First-principles data

crystal & symmetry & system & functional & result & lab value \\
\hline
BaMgAsBr & No. 129 & - & vdW-DF3-opt1 & frequency of the lowest Γ-point optical mode (negative values denote imaginary frequencies) 51.42 cm-1 & - \\
LaZrTaO6 & No. 163 & - & DFT (PBEsol) & formation energy from the elements -3.31 eV per atom & - \\
BaCuAlSi2 & No. 119 & +1.6% [001] uniaxial strain & SevenNet-l3i5 (machine-learned potential) & mean atomic volume 20.4 Å³/atom & - \\
ordered Ga0.25Al0.75Sb & No. 25 & - & r2SCAN meta-GGA & lattice parameter a 4.362 angstrom; b-axis lattice constant 8.723 angstrom; unit-cell parameter c 6.165 angstrom; density 4.515 g/cm3; ⟨dNN⟩ 2.667 angstrom; mean interatomic distance between aluminum and its 4 nearest neighbouring atoms 2.673 angstrom & - \\
K2SnHfTe4 & No. 10 & - & SevenNet-l3i5 (machine-learned potential) & arithmetic mean of the Voigt and Reuss shear moduli 11.41 GPa; Young's modulus (Voigt–Reuss–Hill average) 28.82 GPa; highest zone-center phonon frequency of the computed cell 132.5 cm-1; Poisson's ratio (Voigt–Reuss–Hill average) 0.263; polycrystalline longitudinal sound velocity 2.606 km s⁻¹; transverse sound velocity vt of the polycrystalline aggregate 1.479 km s⁻¹ & - \\
GeS2 & No. 43 & +0.8% [010] uniaxial strain & HSE12s & calculated energy band gap 3.70 eV & unstrained GeS2 (phase not stated): band gap 3.4 eV \\
LaScSbTe & No. 160 & - & MACE-MPA-0 (machine-learned potential) & incompressibility 55 GPa & - \\
PdNi2InSb & No. 156 & external pressure of 2.5 GPa & mBEEF & mean atomic volume 15.8 Å³/atom & - \\